Formula, Symmetry, System, Functional, Remark, Diffusion activation energy at constant vacancy concentration [eV]
scandium trialuminide, Pm-3m, "potassium diffusion via vacancies, on Al's site, paired with a vacancy of Al", RPBE on r2SCAN geometries, the same calculation in r2SCAN missed its lab check, 0.78
TaB2, P6/mmm, "Hf migration by the vacancy mechanism, on Ta's site, paired with a vacancy of Ta", r2SCAN, this method missed its lab check; the ideal crystal is unstable in this method, 6.47
iridium oxide, P42/mnm, "zirconium diffusion via vacancies, on Ir's site, paired with a vacancy of Ir", PBEsol on r2SCAN geometries, the same calculation in r2SCAN missed its lab check; a structure wasn't relaxed in its final electronic state, 4.63
titanium trialuminide, I4/mmm, "iridium diffusion via vacancies, starting from Ir on Al's site and a vacancy of Al, whose lowest pair has Ir moved to Ti's site", RPBE on r2SCAN geometries, the same calculation in r2SCAN missed its lab check, 1.03
rhodium aluminide, Pm-3m, "iridium diffusion via vacancies, starting from Ir on Al's site and a vacancy of Al, whose lowest pair has Ir moved to Rh's site", optB86b-vdW on r2SCAN geometries, the same calculation in r2SCAN missed its lab check; an upper bound, 1.88
molybdenum mononitride, Pnma, "platinum diffusion via vacancies, on Mo's site, paired with a vacancy of Mo, axes b < c < a", PBEsol on r2SCAN geometries, "the same calculation in r2SCAN missed its lab check; the perfect host can distort, which makes this less sure; a structure wasn't relaxed in its final electronic state", 2.43
niobium nitride, P-6m2, "indium diffusion via vacancies, on Nb's site, paired with a vacancy of Nb", optB86b-vdW on r2SCAN geometries, the same calculation in r2SCAN missed its lab check, 2.62
RuTi, Pm-3m, "Ga migration by the vacancy mechanism, on Ti's site, paired with a vacancy of Ti", optB86b-vdW on r2SCAN geometries, the same calculation in r2SCAN missed its lab check; an upper bound, 2.81
dimolybdenum carbide, Pbcn, "manganese diffusion via vacancies, on Mo's site, paired with a vacancy of Mo, axes a < c < b", PBEsol on r2SCAN geometries, the same calculation in r2SCAN missed its lab check; a lower path may be missing, 2.58
IrAl, Pm-3m, "rhenium diffusion via vacancies, on Ir's site, paired with a vacancy of Ir", RPBE on r2SCAN geometries, the same calculation in r2SCAN missed its lab check; may not be converged with the cell's size; an upper bound, 5.32
pentatitanium trisilicide, P63/mcm, "germanium diffusion via vacancies, starting from Ge on Ti's site and a vacancy of Ti, whose lowest pair has Ge moved to Si's site", optB86b-vdW on r2SCAN geometries, the same calculation in r2SCAN missed its lab check; an upper bound, 2.03
hafnium nitride, Fm-3m, "iridium diffusion via vacancies, on Hf's site, paired with a vacancy of Hf", RPBE on r2SCAN geometries, the same calculation in r2SCAN missed its lab check, 2.49
Ni2Al3, P-3m1, "bismuth diffusion via vacancies, on Al's site, paired with a vacancy of Al", r2SCAN, this method missed its lab check; an upper bound, 0.64
NiSi, Pnma, "Cd migration by the vacancy mechanism, on Si's site, paired with a vacancy of Si, axes b < a < c", optB86b-vdW on r2SCAN geometries, the same calculation in r2SCAN missed its lab check; an upper bound, 1.48
rhodium silicide, Pnma, "nickel diffusion via vacancies, on Si's site, paired with a vacancy of Si, axes b < a < c", optB86b-vdW on r2SCAN geometries, the same calculation in r2SCAN missed its lab check, 0.23
trinickel silicide, Pm-3m, "platinum diffusion via vacancies, on Ni's site, paired with a vacancy of Ni", RPBE on r2SCAN geometries, the same calculation in r2SCAN missed its lab check; an upper bound, 0.89
zirconium diboride, P6/mmm, "silicon diffusion via vacancies, on Zr's site, paired with a vacancy of Zr", r2SCAN, this method missed its lab check; may not be converged with the cell's size, 3.32
TiSi2, Cmcm, "Sb migration by the vacancy mechanism, on Si's site, paired with a vacancy of Si, axes a < c < b", r2SCAN, this method missed its lab check, 0.50
OsAl, Pm-3m, "Mn migration by the vacancy mechanism, on Os's site, paired with a vacancy of Os", optB86b-vdW on r2SCAN geometries, the same calculation in r2SCAN missed its lab check; an upper bound, 2.75
zirconium carbide, Fm-3m, "titanium diffusion via vacancies, on Zr's site, paired with a vacancy of Zr", optB86b-vdW on r2SCAN geometries, the same calculation in r2SCAN missed its lab check; a lower path may be missing, 4.56
Ti2CN, I41/amd, "Mn migration by the vacancy mechanism, an ordered alloy, on Ti's site, paired with a vacancy of Ti", PBEsol on r2SCAN geometries, the same calculation in r2SCAN missed its lab check, 3.76
VN, P-6m2, "La migration by the vacancy mechanism, on V's site, paired with a vacancy of V", optB86b-vdW on r2SCAN geometries, the same calculation in r2SCAN missed its lab check; a structure wasn't relaxed in its final electronic state, 1.27
nickel disilicide, Fm-3m, "yttrium diffusion via vacancies, on Ni's site, paired with a vacancy of Ni", PBEsol on r2SCAN geometries, the same calculation in r2SCAN missed its lab check, 0.77
RuSi, Pm-3m, "Os migration by the vacancy mechanism, on Ru's site, paired with a vacancy of Ru", PBEsol on r2SCAN geometries, the same calculation in r2SCAN missed its lab check; sensitive to the numerical settings, 4.54